Calculated properties

| Compound | Method | Remark | Energy of substitutional Zr relative to the lowest-energy Zr configuration there [eV] | Energy penalty for Zr as an interstitial or interstitialcy relative to its most stable state there [eV] |
|---|---|---|---|---|
| Zr diffusion along the Σ5 (310)[001] symmetric tilt grain boundary in fcc Rh | GGA-PBEsol | the same calculation in r2SCAN missed its lab check | 0.00 | 0.97 |